First-principles data

| crystal | theory | remark | result |
|---|---|---|---|
| amorphous Sn80Si12Zn8 oxide | DFT (r2SCAN) | a learned potential made the glass | DC dielectric constant 13.7 |
| amorphous Si12S59Te29 | r2SCAN with HSE06's shift | a learned potential made the glass | n (λ = 1550 nm) 2.958 |
| a-Ge₃₃Se₂₇Te₄₀ | r2SCAN+rVV10 | a learned potential made the glass | material density 4.972 g/cm3; Young's modulus E 19.4 GPa; average coordination number 2.69; mean bond length 2.552 Å; formation energy -0.0402 eV atom⁻¹ |
| a-As₁₅Ge₁₉S₆₆ | DFT (r2SCAN) | a learned potential made the glass | DC dielectric constant 6.56 |
| a-Ge₁₃Se₈₇ | r2SCAN with HSE06's shift | a learned potential made the glass | n (λ = 1550 nm) 2.506 |
| a-C₀.₈₅H₀.₁₅ (2.401 g/cc) | r2SCAN+rVV10 | a learned potential made the glass | Young's modulus E 347 GPa; average coordination number 3.34; mean bond length 1.481 Å; formation energy 0.451 eV atom⁻¹; pressure 1.8 GPa |
| a-Al₀.₇Zr₀.₁₂Ba₀.₁₁Si₀.₀₇O₁.₅₄ | r2SCAN with HSE06's shift | a learned potential made the glass | computed Tauc gap 5.67 eV; n (λ = 633 nm) 1.717 |
| a-As₃₆S₅₀Se₁₄ | DFT (r2SCAN) | a learned potential made the glass | DC dielectric constant 9.53 |
| a-Sc₀.₄₆Al₀.₃₃La₀.₂₁O₁.₅ | r2SCAN+rVV10 | a learned potential made the glass | material density 4.307 g/cm3; Young's modulus E 119 GPa; average cation coordination number 5.59; mean bond length 2.127 Å; formation energy -3.61 eV atom⁻¹ |
| amorphous Si61Y39 oxide | hybrid DFT (HSE06) | a learned potential made the glass | computed E_g including tail states 5.84 eV |
| amorphous Ni59Zr32N9 | DFT (r2SCAN) | a learned potential made the glass | material density 7.841 g/cm3; average coordination number 11.1; mean bond length 2.660 Å; formation energy -0.488 eV atom⁻¹ |
| a-Si₀.₆Al₀.₂₄La₀.₁₆OxNy (N/(N+O) = 0.53) | r2SCAN with HSE06's shift | a learned potential made the glass | n (λ = 633 nm) 1.930 |
| a-Sn₀.₆₈Hf₀.₂₃Zn₀.₀₉O₁.₉₁ | r2SCAN with HSE06's shift | a learned potential made the glass | computed Tauc gap 2.86 eV; n (λ = 633 nm) 2.065 |
| a-In₀.₇₅Zn₀.₂₅O₁.₃₇₅ | r2SCAN with HSE06's shift | a learned potential made the glass | n (λ = 633 nm) 2.168 |
| amorphous Sb29Ge21Ag20Te30 | r2SCAN with HSE06's shift | a learned potential made the glass | n (λ = 1550 nm) 5.500 |
| amorphous Si50Mg45B5 oxynitride with 44% N | r2SCAN+rVV10 | a learned potential made the glass | mean bond length 1.876 Å; formation energy -2.11 eV atom⁻¹ |
| amorphous As19Ge17Si10Te54 | r2SCAN+rVV10 | a learned potential made the glass | material density 5.039 g/cm3; Young's modulus E 22.0 GPa; average coordination number 2.73; mean bond length 2.587 Å; formation energy 0.0523 eV atom⁻¹ |
| amorphous Ti72Ta28 oxide | r2SCAN with HSE06's shift | a learned potential made the glass | computed Tauc gap 4.13 eV; n (λ = 633 nm) 2.339 |
| a-As₅S₅₂Te₄₃ | r2SCAN with HSE06's shift | a learned potential made the glass | n (λ = 1550 nm) 3.787 |
| amorphous Si67N19H14 at 2.244 g/cm³ | r2SCAN with HSE06's shift | a learned potential made the glass; this method failed a lab check: refractive index | n (λ = 633 nm) 3.344 |
| a-Ge₃₃S₁₀.₇Se₅₆.₃ | a learned potential | - | mass density ρ_m 3.741 g/cm3; number density 31.36 atoms/nm³; average coordination number 2.663 |
| amorphous Si64Al21Y15 oxide | hybrid DFT (HSE06) | a learned potential made the glass | computed E_g including tail states 5.64 eV |
| a-As₄₂Ge₁₃Se₂₀Te₂₅ | r2SCAN+rVV10 | a learned potential made the glass | material density 4.927 g/cm3; Young's modulus E 21.9 GPa; average coordination number 2.70; mean bond length 2.523 Å; formation energy 0.0238 eV atom⁻¹ |
| a-Sn₀.₄₈Ga₀.₃₅In₀.₁₇O₁.₇₄ | r2SCAN+rVV10 | a learned potential made the glass | material density 6.212 g/cm3; Young's modulus E 127 GPa; average cation coordination number 5.45; mean bond length 2.028 Å; formation energy -1.83 eV atom⁻¹ |